DFT results

* Th₂AmO₆ in P3̄m1: r2SCAN mean Bader basin volume V_Bader of Th 17.0 Å3, mean Bader basin volume V_Bader of Am 15.3 Å3, mean Bader basin volume V_Bader of O 13.0 Å3
* MnIrCuGa in F4̄3m: r2SCAN net magnetic moment μ 0.00 μ_B/atom
* Na2BaTi2Si4O14 in Ima2: HSE06 theoretical band gap Eg 5.33 eV
* EuCl3 in P21/m: HSE06 theoretical band gap Eg 1.49 eV
* Sr₃AuIn₃Ge₂ in P6̄2m: r2SCAN mean Bader basin volume V_Bader of Sr 19.6 Å3, mean Bader basin volume V_Bader of Au 30.0 Å3, mean Bader basin volume V_Bader of In 26.6 Å3, mean Bader basin volume V_Bader of Ge 33.1 Å3
* BaInVF₆ in P3m1: r²SCAN+U electron band mass 29.00 m0
* double perovskite Ba₂HoSbO₆: r2SCAN (remark: 4f levels left out) theoretical band gap Eg 4.63 eV
* Nd₂MgSnO₆ in P2₁/c: r2SCAN electron band mass 0.51 m0